{"formula": "Mo2Ti2CN(100) surface", "sg": "I-4m2", "case": "thickness t = 4.2 Å", "xc": "r²SCAN+rVV10", "theoretical electronic band gap [eV]": 0.00}
{"formula": "Cd3Sc(0001) surface", "sg": "P63/mmc", "case": "thickness t = 7.2 Å", "xc": "SevenNet-l3i5 (machine-learned potential)", "surface formation energy [J m-2]": 0.67}
{"formula": "Fe3Co", "sg": "Cmmm", "case": "(010) surface, 5.9 Å film", "xc": "DFT (PBE)", "work function φ [eV]": 4.01}
{"formula": "GaNiPdAs(010) surface", "sg": "Pmn21", "case": "thickness t = 11.3 Å", "xc": "r²SCAN+rVV10", "work function φ [eV]": 4.92}